Computed values

revPBE run on Br2CsISn perovskite (P4/mmm) (remark: doubtful: it includes the strain energy of another functional's geometry) finished: energy of mixing from CsSnI3 and CsSnBr3 in the Pm-3m structure = 4.292 meV/atom